Calculated properties

Q: What does PBEsol give for PuIn2 [P6/mmm] (remark: not the ground state; without LO-TO splitting)?
A: The maximum zone-center phonon frequency (no LO-TO splitting) is 150 cm-1.

Q: What does SevenNet-l3i5 (machine-learned potential) give for Sc<sub>2</sub>TaNbO<sub>8</sub> [P2] (remark: without LO-TO splitting)?
A: The maximum zone-center phonon frequency (no LO-TO splitting) is 794 cm-1.